Computed values

PBEsol on r2SCAN geometries gives beryllium interstitial migration in titanium(III) nitride (TiN) (No. 225) (remark: not checked against measurements) a 3D migration barrier of 2.04 eV and a dissolution energy of Be at the rate-limiting saddle point (reference: bulk beryllium) of 5.80 eV.